Calculated properties

V4W3 in No. 139, neutral vanadium-on-W antisite defect (8-fold site), cell size N_atoms = 35 by DFT (PBEsol) => electronic density of states near the Fermi level (within about 0.4 eV) 1.042 states/eV per atom
MgNi2In(10-10) surface in No. 194, 11.1 Å thick layer by r2SCAN+rVV10 => electronic density of states near the Fermi level (within about 0.2 eV) 0.683 states/eV per atom
HfZrS3Se in C2/m, sheet, 3 layers by WC => E_vac − E_CBM 5.35 eV
Mn3CoFe6Ni6 in I4mm by HSE06 hybrid DFT (remark: doubtful: it includes the strain energy of another functional's geometry) => Mn2Fe3Ni3–Co2Fe3Ni3 mixing energy (P4mm endmembers as reference) -4.726 meV/atom
CuPS in No. 62, neutral interstitial S (S(i)), cell size N_atoms = 24 by DFT-LDA => electronic density of states near the Fermi level (within about 0.4 eV) 0.095 states/eV per atom
scheelite-type LuVO4 in I41/a, C substituting for O, 1 in 16 by WC => cell spin magnetic moment 2 μB
Ga2Te5 (digallium pentatelluride) in No. 87, Ta-on-Ga substitution (Ta(Ga)), 1-in-8 replacement by DSH => calculated gap between the highest occupied and lowest unoccupied levels 0.690 eV, cell spin magnetic moment 2 μB, max. atomic spin moment ms 1.301 μB
PdSnS in Pca21 by DFT (PBEsol) => enthalpy of formation -0.57 eV per atom